Computed values

| Compound | Theory | Remark | Effective work function (EWF) [eV] |
|---|---|---|---|
| CoSb on amorphous HfO2 | r²SCAN | a learned potential made the glass; this method failed a lab check: effective work function on HfO₂ | 4.79 |